At the r2SCAN level, ZnMgFe4Mn2N2 (space group I4/mmm) shows a net spin moment of 1.63 μB/atom.
According to HSE06, the (100) surface of Ba2MgAsSb (space group Cmc21) (7.1 Å film) has a calculated bandgap of 0.88 eV.
According to PBEsol, a substitutional Co impurity at the Ta site (Co_Ta) in ditantalum silicide (space group I4/mcm) (1 out of 16) has an average DOS within approximately ±0.4 eV of the Fermi level of 0.606 states/eV per atom.
According to rev-vdW-DF2, orthorhombic lanthanum tantalate has a calculated largest spacing between adjacent energy levels near the Fermi level of 3.388 eV and a calculated HOMO-LUMO gap of 3.388 eV.
At the HSE06 level, the ordered Ta0.8Nb0.2C(001) surface (space group I4/m) (4.4 Å thick film) (remark: doubtful: it includes the strain energy of another functional's geometry) shows a surface energy of 1.86 J m⁻².
According to PBEsol, neutral antisite Si on the Sn sublattice (Si_Sn) (site 1 of 2) in ordered Sn0.375Si0.625 (space group P-4m2) (supercell size: 32 atoms, chemical potential limit: Sn-rich) has a defect formation enthalpy ΔH_f of -0.38 eV.
At the SevenNet-0 (machine-learned potential) level, Sn6Ru4Ce (space group I-42m) shows a cell volume per atom of 21.6 Å³ per atom.
At the r2SCAN level, V3Ag2S6Te (space group P-62m) shows an average DOS within approximately ±0.4 eV of the Fermi level of 0.433 states/eV per atom.
At the PET-OMat-S (machine-learned potential) level, GaCu2AsSe4 (space group I-42m) (remark: doubtful: the cell is unstable against strain in DFT) shows a B_0 of 58 GPa.
According to r2SCAN, Ga6In2AsP3Sb4 (space group Fmm2) has a m_e* of 0.04 m₀.
At the HSE06 level, the ThFr2I6(10-10) surface (space group P-3m1) (7.3 Å thick film) shows a conduction band minimum below the vacuum level of 2.04 eV.
At the OFR2 level, Ti4PbCaBa2O12 (space group Fmm2) (remark: doubtful: it includes the strain energy of another functional's geometry) shows a ΔH_mix relative to BaPbTi2O6 (Pmm2) and BaCaTi2O6 (Pmm2) of 0.935 meV atom⁻¹.
According to r2SCAN, a neutral Ti vacancy defect (v_Ti) (13-fold site) in AgCoTi4 (space group P4/mmm) (simulation box of 24 atoms) has an average outward displacement of the defect's nearest neighbors of -0.016 Å and a greatest distance moved by any host atom of 0.103 Å.
According to r2SCAN, the (001) surface of V5Ru2 (space group C2/m) (13.1 Å film) has an average DOS within approximately ±0.2 eV of the Fermi level of 0.811 states/eV per atom.
According to HSE06, a substitutional Au impurity at the Ti site (Au_Ti) (15-fold site) in Ti5Ge3 (space group P63/mcm) (1 out of 20) has a substitution energy E_sub of 1.58 eV.
According to r2SCAN, the MoWC(10-10) surface (space group P-3m1) (7.9 Å thick film) has an average DOS within approximately ±0.2 eV of the Fermi level of 0.619 states/eV per atom.
At the mBEEF level, Cr6TiHfC4N4 (space group P-1) shows a calculated bandgap of 0.00 eV.
According to HSEsol, Ga substituting for Al in Ag3Al (space group C2/m) (1 in 8) has an average DOS within approximately ±0.4 eV of the Fermi level of 0.243 states/eV per atom.
At the MACE-MPA-0 (machine-learned potential) level, a substitutional Ga impurity at the Ru site (Ga_Ru) in Al3Ru2 (space group I4/mmm) (1 out of 18) shows a substitution energy E_sub of 1.81 eV.
At the r2SCAN level, a substitutional Ir impurity at the Rh site (Ir_Rh) in Rh3W (space group P63/mmc) (1 out of 18) shows a lattice constant a of 5.467 Å, a cell length c of 4.345 Å, an average distance from the impurity site to the 12 nearest atoms of 2.710 Å and a volumetric strain based on volume per atom of 0.165 %.
At the HSEsol level, the Al2In3P3Sb2(010) surface (space group Cm) (6.3 Å thick film) shows a conduction band minimum below the vacuum level of 4.63 eV.
According to optB88-vdW, a neutral In vacancy defect (v_In) (9-fold site) in InSr2 (space group P31m) (simulation box of 27 atoms) has an average DOS within approximately ±0.4 eV of the Fermi level of 0.913 states/eV per atom.
According to r2SCAN, ZrPd2In (space group Fm-3m) has a cell volume per atom of 17.8 Å³ per atom.
According to r²SCAN+rVV10, a free-standing 2D crystal of SnCdSCl2 (space group Cmcm) (thickness 1 layer) has a mean nearest-neighbour distance of 2.628 Å, an out-of-plane distance between the outermost atoms of 4.855 Å, a lattice constant a of 3.813 Å and a lattice constant b of 10.11 Å.